Calculated properties

zinc-blende AlP (space group F-43m), interstitial F, charge -1 by HSE06 (partly with r²SCAN force constants) + T-matrix (remark: not checked against measurements; the defect's scattering is probably a little low; a charged defect's resonance can depend on the cell's size; rough, as an atom is too loosely held to be harmonic) → lowest resonant phonon-scattering frequency (sharp or broad, from the scattering phase shifts) 1.6 THz
GaAs, nickel replacing gallium, net charge: -1, number of unpaired electrons: 2 by r²SCAN + T-matrix (remark: not checked against measurements; the defect's scattering is probably a little low; a charged defect's resonance can depend on the cell's size; leaves out scattering by the defect's spin or reorientation) → lowest resonant phonon-scattering frequency (sharp or broad, from the scattering phase shifts) 1.5 THz
MgO, potassium replacing magnesium, q = -1 by r²SCAN + T-matrix (remark: not checked against measurements; the defect's scattering is probably a little low; a charged defect's resonance can depend on the cell's size) → lowest resonant phonon-scattering frequency (sharp or broad, from the scattering phase shifts) 7.0 THz
C (space group Fd-3m), Bi on C's site, charge +1 by r²SCAN + T-matrix (remark: not checked against measurements) → lowest resonant phonon-scattering frequency (sharp or broad, from the scattering phase shifts) 5.0 THz